First-principles data

Compound & Symmetry & Case & Theory & HSE06 absorption coefficient at 288 nm [per μm] & HSE06 high-frequency dielectric constant in the independent-particle approximation & V_d (HSE06 bands) \\
\hline
NaLaPt2O6 & P21/m & wavelength: 288 & HSE06 with independent particles & 26.66 & 5.62 & 13.6 \\